Simulation summary

Mo4Ag3 (space group No. 69) by MACE-MPA-0 (machine-learned potential) -> polycrystalline shear modulus in the Voigt-Reuss-Hill approximation 46.75 GPa, VRH-averaged elastic modulus E 128.7 GPa, VRH Poisson's ratio 0.377, longitudinal acoustic velocity (polycrystalline average) 4.824 km s⁻¹, polycrystalline transverse sound velocity 2.146 km s⁻¹, θD^el 283.0 K
CdGa3 (space group No. 65) by PBEsol+D3 -> DOS within ~0.2 eV of EF 0.364 states/eV per atom
CsLaIn2Cl6 (space group R3) by WC (remark: doubtful: it includes the strain energy of another functional's geometry) -> formation energy -1.68 eV per atom
RbAgC2 (space group No. 131), in the CsAgC2 lattice by PBEsol -> conduction-band effective mass 0.45 m₀
cubic AgTaO3, in the KTaO3 lattice by mTASK -> calculated energy gap 3.00 eV
PdSn3P4 (space group No. 121) by SCAN (remark: doubtful: it includes the strain energy of another functional's geometry) -> formation energy -0.07 eV per atom
Ti3Co5Al4 (space group No. 25), (010) plane strained biaxially by +1.5% by PET-OMat-S (machine-learned potential) -> cell volume per atom 13.3 A^3/atom
SnSbSe2 (space group P21/m), -1% biaxial strain in the (001) plane by SevenNet-l3i5 (machine-learned potential) -> strain-induced change in total energy 0.460 meV/atom, half-trace of the in-plane stress tensor (compression negative) -0.268 GPa